First-principles data

* HfZrCN (P4/mmm, #123): MACE-MPA-0 (machine-learned potential) arithmetic mean of the Voigt and Reuss shear moduli 187.4 GPa, VRH-averaged elastic modulus E 460.1 GPa, elastic stiffness constant C11 537.7 GPa, elastic stiffness constant C12 192.8 GPa, elastic stiffness constant C13 126.3 GPa, elastic stiffness constant C33 564.9 GPa
* AlMnIn2O6 (P-6m2, #187), (1+1) SL: GGA-PBEsol average volume per atom 11.2 Å^3/atom
* GST-124 (GeSb2Te4), freestanding sheet: PET-OMat-S (machine-learned potential) (remark: doubtful: it includes the strain energy of another functional's geometry) formation energy from the elements -0.10 eV per atom
* InLi2Sb (P4/mmm, #123): revPBE calculated band gap 0.00 eV
* TiClF (P63/mmc, #194): GGA-PBE (remark: doubtful) net magnetization 0.30 Bohr magnetons per atom
* LiGaSeS (P2/c), 2 + 2 superlattice: DFT-LDA calculated band gap 0.83 eV
* NbNBr, freestanding sheet: PBE+D3(BJ) electronic DOS in a window of about ±0.2 eV centered on the Fermi energy 1.320 states/eV per atom
* cubic AlLaO3 (Pm-3m): PBEsol+D3(BJ) conduction-band effective mass 0.51 m0